Calculated properties

At the HSE06 on r2SCAN geometries level, an O atom (bonded to 2 In and 1 Ga; 1.60 Å from the defect) at interstitial H (charge +1; as a hydroxyl; nearest metals Ga at 2.3 Å, Ga at 2.5 Å, In at 2.7 Å, In at 2.8 Å and Ga at 3.3 Å) in amorphous ternary oxide containing indium and gallium in a mole ratio of 1 to 1 (remark: such values missed their lab check; a learned potential made the glass; includes a lasting rearrangement of the glass) shows a ¹⁷O quadrupolar coupling constant C_Q of 3.02 MHz.

According to ωB97M-V/SMD//B3LYP-D4, the reaction of the NH₂O⁻ anion with SiH₂(OH)–GeH₃ (model compound for SiGe) that cleaves the Si–Ge linkage in water (3 further explicit waters, etchant at 1 mol/L, associative path) (remark: this method missed its lab check; ωB97M-V's barriers for Ge and SiGe are far above those from measured etch rates) has a ΔG‡ component at 25 °C from the electronic energy in vacuum of 26.3 kJ mol⁻¹, a continuum solvation component of the Gibbs free energy barrier at 25 °C of 0.7 kJ mol⁻¹, a zero-point energy contribution to the Gibbs free energy of activation at 25 °C of -3.0 kJ mol⁻¹, a thermal enthalpy contribution to ΔG‡ at 25 °C of -2.8 kJ mol⁻¹ and a -TΔS term in the Gibbs free energy barrier at 25 °C of 9.3 kJ mol⁻¹.

According to HSE06, W_Ga-H complex near the a-HfO₂/a-InGa₃Zn₂O₈ interface (1.5 Å into the amorphous InGa3Zn2O8 from interface 1) (remark: one site in one model; includes a wider rearrangement of the stack; not checked against measurements) has a ΔE_pass relative to H₂ molecules, EF at mid-gap of a-InGa₃Zn₂O₈ (negative = exothermic) of -2.57 eV.

At the PBEsol level, a single Ag adatom at an A step (with a square microfacet) of Pd(111) (remark: the same calculation in r2SCAN+rVV10 missed its lab check on metal adatoms) shows an adsorption energy at the step foot, relative to the free atom (negative = bound) of -3.361 eV.

According to HSE06, Sc on Ga's site next to interstitial N in wurtzite GaN (P63mc) (charge 0, spin 1/2, about C1 symmetry, nucleus: N with 1 N at 1.34 Å, 2 Ga at 1.92 to 1.95 Å and 1 Sc at 2.16 Å, part of the defect, 1.34 Å from the atom with the most spin) has an isotropic ¹⁴N hfcc of 4.91 MHz, a ¹⁴N dipolar HFCC A_dip (A∥ = A_iso + 2A_dip) of 12.6 MHz, a ¹⁴N nuclear quadrupole coupling constant of -3.81 MHz, a η of 0.45, a ∫(ρ↑ − ρ↓) dV over the atom's Voronoi cell of 0.219 electrons and a Ns↑ − Ns↓ in the atom's PAW sphere of 0.004 electrons.

At the harmonic transition-state theory on r2SCAN+rVV10//rev-vdW-DF2 level, N₂H₄* → NH₂NH* + H* on Ru(0001) precovered with 2.9 PF₃/nm² (1.02 nm² cell) (remark: the same calculation in rev-vdW-DF2 missed its lab check on clean surfaces' barriers) shows a log10 of the forward rate coefficient in s⁻¹ at 200 °C of 4.4, a log10 of the forward rate coefficient in s⁻¹ at 300 °C of 6.0, a log10 of the forward rate coefficient in s⁻¹ at 400 °C of 7.1 and a log10 of the site-normalized backward rate constant in s⁻¹ at unit coverages, 300 °C of -0.3.

According to r2SCAN+rVV10, a surface O atom (bonded to 3 W, and to Mo of the adsorbate; 0.1 Å above the adsorbate-free surface's top heavy atom) beside the adsorbed product of the step MoO2Cl2 → MoO2Cl* + Cl* on W(110), with half a layer of O in threefold hollows (2×1) (coverage 0.88 per nm²) (remark: the product may have lower forms) has a minimum O–W bond length of 2.08 Å, a length of the longest oxygen–tungsten bond of 2.15 Å and a bond length between surface O and adsorbate Mo of 2.20 Å.

At the PBEsol on HSE06 geometries level, a Ge dangling bond (backed by three Ge) with added F (charge 0; 0.7 Å into the Ge from the interface; nearest its centre are F at 0.9 Å, Ge at 0.9 Å and Ge at 2.6 Å) in a stack of nitrided GeO₂ on (001) germanium (remark: atoms' shifts narrowly missed their lab check; one small model of the interface) shows a defect-induced Ge 2p BE shift in the initial-state approximation (one atom, 4.1 Å from the defect center) of 0.01 eV, a defect-induced Ge 2p BE shift in the initial-state approximation (one atom, 4.2 Å from the defect center) of 0.00 eV, a defect-induced initial-state Ge 2p binding-energy shift averaged over 2 atoms 4.5 Å from the defect center of -0.01 eV, a defect-induced Ge 2p BE shift in the initial-state approximation (one atom, 4.6 Å from the defect center) of 0.02 eV and a defect-induced Ge 2p BE shift in the initial-state approximation (one atom, 4.7 Å from the defect center) of 0.03 eV.

According to PBEsol ΔSCF on r2SCAN+rVV10 geometries, a Ga atom (in Cl5Ga2; bonded to 3 Cl, and to O of the surface) of the adsorbed product of the step O-H* + Ga2Cl6 → O-Ga2Cl5* + HCl on (0001)-oriented α-Al₂O₃ with its surface hydroxylated to 15.3 bridging OH per nm² (coverage 0.73 per nm²) (remark: its lab check passed, but had no case like this; its calibration, in a metal, may not carry over; the product may have lower forms) has a binding energy Eb of the gallium 2p3/2 level with respect to the vacuum level of the surface without adsorbates (calibrated to one measured line) of 1122.01 eV.

According to optB88-vdW//rev-vdW-DF2, the reaction Cu(hfac)(vtms)(g) + 1/2 CH3CH2OH(g) → Cu(s) + Hhfac(g) + vtms(g) + 1/2 CH3CHO(g) (Hhfac: hexafluoroacetylacetone (enol), hfac: hexafluoroacetylacetonate, vtms: vinyltrimethylsilane, SiC5H12) (remark: this method missed its lab check, putting depositions too far uphill) has an electronic contribution to the reaction energy of 0.49 eV, a thermodynamic driving force as ΔG of reaction at 200 °C, each gas at 1 bar of -0.47 eV, a thermodynamic driving force as ΔG of reaction at 300 °C, each gas at 1 bar of -0.66 eV and a thermodynamic driving force as ΔG of reaction at 400 °C, each gas at 1 bar of -0.83 eV.

At the r2SCAN level, cubic ZnS (F-43m) with a 1.56% Ga fraction on the Zn sublattice (4.0×10²⁰ cm⁻³) (periodic array of neutral dopants, at the undoped r2SCAN lattice, no spin-orbit coupling) (remark: not checked against measurements) shows a calculated mean position of the majority-spin Ga s level in the band gap with respect to the valence band top of 2.56 eV, a calculated E − EV at the bottom of the majority-spin Ga s gap level of 2.33 eV, a calculated E_top of the majority-spin Ga s gap level − E_VBM of 2.60 eV, an occupation of the in-gap Ga s level in the majority-spin channel of 97 % and a majority-spin Ga s gap-level weight on Ga of 38 %.

At the PBEsol level, aluminum segregated at the Rh(111)∥Ti(0001) coincidence interface (one solute atom per 1.00 nm², matched at 16:13 surface cells, rotated by 13.9°, Ti strained by 1.6% and 1.6%) (remark: the same calculation in r2SCAN missed its lab check; an idealized interface, with no sites tried inside the Ti; the conductor would break within itself first) shows a Rice-Wang change in cleavage work per impurity atom (negative when embrittling), impurity left on the Rh side of the cleaved interface of -0.36 eV.

According to transition-state theory with Eckart tunneling on PW6B95-D3(BJ)//ωB97X-D3(BJ), the vapor-phase reaction of the amidinate Ir(Me-amd)(CO)₂ with SiH₄ yielding IrH(Me-amd)(SiH₃)(CO)₂ (Me-amd: N,N'-dimethylacetamidinate) (remark: the same calculation in ωB97M-V missed its lab check on rates; may be far slower at low pressure) has a base-10 logarithm of the limiting high-pressure rate constant k∞ in cm³ molecule⁻¹ s⁻¹ at 100 °C of -20.8.

According to DD-PBE0, a single H substituting for one O in amorphous In–Nb oxide of composition In:Nb = 5:1 (remark: a learned potential made the glass; not checked against measurements; leaves out levels buried in the valence band; some of its traps are shallow in r2SCAN, and may ionise in a larger cell) has a site-to-site standard deviation of the filled Kohn-Sham defect level, q = -1 of 0.45 eV.

At the RPBE at r2SCAN's lattice level, the Ga-Mg pair (GaSi–MgSi) in 4H-SiC (4H polytype, charge 0, Cs symmetry) shows a mean Mg–C distance (defect Mg to 4 C neighbours) of 2.107 Å.

According to RPBE//rev-vdW-DF2, Al(N(CH3)2)2(iPr-amd) adsorbed on Al-terminated NiAl(100) (iPr-amd: N,N'-diisopropylacetamidinate) (remark: the same calculation in rev-vdW-DF2 missed its lab check) has an E_ads (negative if bound) of 0.05 eV and an E_f (vs. Al(s), CH₄(g), NH₃(g), H₂(g)) of 11.77 eV.

According to DD-PBE0 on HSE06 geometries, the Be-Be pair (BeB–BeB) in BN (F4̄3m) (charge -1, spin 1/2, about C2v symmetry, nucleus: B with 4 N at 1.55 to 1.58 Å, 3.96 Å from the atom with the most spin, mean of 2 alike) has an isotropic hyperfine parameter a for ¹¹B of -1.31 MHz, an axial part b of the boron-11 hyperfine tensor (where A∥ = a + 2b) of 1.57 MHz, a ¹¹B nuclear quadrupole coupling eQV_zz/h of -0.27 MHz and a ∫(ρ↑ − ρ↓) dV over the atom's Voronoi cell of 0.006 electrons.

At the rev-vdW-DF2 level, AlH3(N(CH3)3) adsorbed on Al/Sc-terminated Al3Sc(111) precovered with 2.5 (MeCp) per nm² (2.03 nm² cell) (remark: this method missed its lab check on clean surfaces; the surface itself rearranges; the layer rearranges into a higher form than its reference, and a lower one may exist; it may split as it lands; may include a further rebuilding of the surface) shows an E_ads (negative if bound) of -0.87 eV.

According to BEEF-vdW on rescaled rev-vdW-DF2 geometries, atomic boron incorporated interstitially in tetragonal WSi₂ just below its Si-terminated (112) facet (1.2 B atoms/nm², most stable site 2.15 to 4.3 Å deep) (remark: the same calculation in rev-vdW-DF2 missed its lab check on pure metals) has an energy change on absorbing one boron atom from BH₃ gas, leaving 3/2 H₂ in the gas phase (negative if energy is released) of -0.03 eV.

At the r2SCAN+rVV10 level, the band of the O-H stretch of weakly hydrogen-bonded OH bonded to Si (the higher in wavenumber of 2 such; 2 modes per cell) at the reacting site before the step O-H* + HfCp(NMe2)3 → O-Hf(NMe2)3* + CpH on α-cristobalite SiO2(101) with 4.9 single silanols per nm² (1.6 nm² cell) shows a mean bond distance of the stretching bonds of 0.964 Å, a Cartesian harmonic force constant k coupling the two atoms along their bond of 48.9 eV/Å² and a H···O hydrogen-bond length of 2.55 Å.

According to r2SCAN, BAs (F4̄3m) (in shear on (001) along [100], other stresses relaxed) has a relative change in shear-plane spacing at 38.5% shear strain of 6.8 %, a relative change in shear-plane spacing at 40.2% shear strain of 6.7 % and a relative change in shear-plane spacing at 42% shear strain of 5.7 %.

At the transition-state theory with Eckart tunneling on PBE0-D3(BJ)//ωB97X-D3(BJ) level, the gas-phase addition Mo((CH3)3CN)2(N(CH3)2)2 + BH3 → MoH(BH2NC(CH3)3)((CH3)3CN)(N(CH3)2)2 (remark: not checked against measurements; in ωB97M-V at 300 °C it's limited by collisions, so only an upper bound; overstated, as the saddle lies below the reactants; may be far slower at low pressure; the pair may be trapped as a complex) shows a base-10 logarithm of the limiting high-pressure rate constant k∞ in cm³ molecule⁻¹ s⁻¹ at 100 °C of -9.2, a base-10 logarithm of the limiting high-pressure rate constant k∞ in cm³ molecule⁻¹ s⁻¹ at 200 °C of -9.2, a base-10 logarithm of the limiting high-pressure rate constant k∞ in cm³ molecule⁻¹ s⁻¹ at 300 °C of -9.2 and a base-10 logarithm of the limiting high-pressure rate constant k∞ in cm³ molecule⁻¹ s⁻¹ at 400 °C of -9.5.

According to r2SCAN+rVV10, the reaction B-O + HBr → B-Br + H-O of one molecule with one B-O bond in borophosphosilicate glass with three B and two P to 14 Si (modelled as Si28B6P4O75) (at one 1.36 Å bond picked as typical, with the attacked B bonded to 3 O, and the leaving O to 1 B and 1 Si at an angle of 137° to the bond) (remark: the glass is a bond-switching model; the attacked bond doesn't fully break) has a ΔE_ZPE at the TS (vs. free gas + empty glass) of 0.00 eV and a zero-point contribution to the energy of reaction (referenced to the isolated molecule and pristine glass) of 0.12 eV.

At the r2SCAN level, the Pt-O pair (Pt_Si–Oᵢ) in Si (in its lowest form at each charge) (remark: one charge would lose its carrier to a band) shows a (1+/0) level relative to the valence band maximum of 0.00 eV, a pressure coefficient of the energy separation from the VBM up to the (+1/0) level of -7 meV/GPa and a pressure coefficient of the energy separation from the (+1/0) level up to the CBM of -11 meV/GPa.

According to r2SCAN+rVV10, the short-circuited Ru(0001)/Pca2_1-ZrO₂(111)/Ru(0001) heterostructure (6 cation planes thick, hcp Ru strained to fit the film, abrupt single-domain model, polarization counted from cubic fluorite, with 1/2 N added for each outermost cation at its top interface, polarized toward the top interface, at the interface that the polarization points toward) (remark: not checked against measurements) has an area-normalised count of contacts from film nitrogen to electrode ruthenium of 13.1 per nm², a smallest interatomic separation between film-side N and electrode-side Ru of 1.92 Å, an average N–Ru contact length (N in the film, Ru in the electrode) of 2.01 Å, an area-normalised count of contacts from film oxygen to electrode ruthenium of 6.6 per nm², a smallest interatomic separation between film-side O and electrode-side Ru of 2.15 Å and an average O–Ru contact length (O in the film, Ru in the electrode) of 2.17 Å.

According to harmonic transition-state theory on RPBE//rev-vdW-DF2, N₂O* → NO* + N* on Mo(110) precovered with 1.8 CH₂CHCHCH₂/nm² (1.12 nm² cell) (remark: the layer rearranges into a lower form than its reference; the layer has a lower arrangement that the search missed; the layer rearranges into a higher form than its reference, and a lower one may exist) has a log10 of the site-normalized backward rate constant in s⁻¹ at unit coverages, 300 °C of -10.1.

At the rev-vdW-DF2 level, the reaction Ru(tmm)(CO)3* → Ru(tmm)(CO)2* + CO* on Al-terminated RuAl(100) precovered with 1.9 tmm per nm² (1.61 nm² cell, tmm: trimethylenemethane) (remark: this method missed its lab check on clean surfaces' barriers; it binds differently on the clean surface) shows a change in transition-state energy from the clean surface, with both energies relative to the gas of -0.13 eV.

According to B3LYP-D4/C-PCM with no outer waters, the aqueous species Hg(NH₂OH)(OH)(H₂O)₂⁺ (distorted seesaw, singlet, ligand bound by 1 amine N, protonated at O on N; ligand, in any protonation state: hydroxylamine) has a maximum harmonic vibrational wavenumber of 3842 cm-1.

At the optB88-vdW on rev-vdW-DF2 geometries level, an ordered monolayer of the carboxylic acid C3H6O2 (R-COOH → RCOO* + H*, R = ethyl, H* on a surface anion) on uncoated rutile-phase SnO₂(110) (3.11 molecules per nm², 2 per cell) (remark: not checked against measurements; sensitive to the slab's thickness) shows a ΔE_rxn per molecule (vs uncoated surface + gas, negative if favourable) of -2.60 eV.

At the DD-r2SCAN level, the S-H pair (S_O–Hᵢ) in monoclinic HfO₂ (on the O site with 3 Hf neighbours at a mean 2.08 Å, net spin 1 μB at charge 0 and 0 μB at charge -1) (remark: one charge is never the lowest (negative U); the host also self-traps holes; from an extrapolated curve; such barriers missed their lab check, and real ones can be far lower) shows a classical barrier for hole capture at charge state -1 (configuration-coordinate diagram) of 0.68 eV.

According to HSE06, Be at the Al position (BeAl) in Al₄Sb₃As (P4̄3m) (an ordered alloy) (remark: not checked against measurements) has a highest stable charge state of 0.00 e and a lowest stable charge state q of -1 e.

At the r2SCAN level, the recoil ejection of TiO from the surface of TiN(100), initially bare, with N swapped for 2 O at 11.2 nm⁻² (kick along the outward normal to the group TiO as a whole with ligands that it shared with its neighbours, which has 4 Ti-O and 2 O-Ti bonds to the surface and whose Ti lies 0.44 Å below the highest atom, 0.71 nm² cell at 0 K) (remark: not checked against measurements) shows a ΔE for removal of neutral TiO to infinity (all atoms frozen) of 11.25 eV.